{"compound": "KI", "space_group": "Pm-3m", "system": "+2.4% biaxial strain in the (110) plane, other dimensions held", "method": "PET-OMAD-S+D3(BJ) (machine-learned potential)", "energy relative to the unstrained cell [meV/atom]": 4.812, "mean in-plane stress, positive in tension [GPa]": 0.859}
{"compound": "B1 LaN", "system": "[110]–[001] shear strain: +1.5%", "method": "WC", "energy relative to the unstrained cell [meV/atom]": 0.900, "shear stress [GPa]": 1.054}